Li2MgB3(10-10) in P63/mmc / r²SCAN+rVV10 / surface energy γ: 1.00 J/m2
Ta3N4 in I4/mmm / r²SCAN+rVV10 / net spin moment: 0.00 Bohr magnetons per atom
CuTeCl5 in P-1 / r²SCAN+U+rVV10 / incompressibility: 18 GPa
CsKSb in Pnma / r²SCAN / ion-clamped dielectric constant (r²SCAN): 6.58
OsB in P-6m2, (30-31) surface / GGA-PBEsol / surface energy γ: 3.62 J/m2
Ba2HgTe3(100) in Pnma / r²SCAN / surface energy γ: 0.39 J/m2
orthorhombic LaInO3 in Pnma, wavelength: 193, thickness: 2000, diameter: 50, bias: 3, gap: HSE06, bands: semilocal / a photodiode's simulation (drift-diffusion, with HSE06's gap and AMSET on r²SCAN's bands) / photodetector bandwidth: 3.33 GHz / photodiode quantum efficiency (QE) at 193 nm: 100 % / efficiency-bandwidth product: 3.33 GHz / saturation current density J_sat: 484.8 A/cm²
ordered Sc2Se2.5S0.5 in C2/m / Boltzmann equation in r²SCAN / fractional contribution of intermode tunnelling to κph at room temperature from the phonon Boltzmann equation in r2SCAN: 5.46 % / r2SCAN BTE mode-averaged phonon linewidth normalized by frequency at room temperature: 1.94 %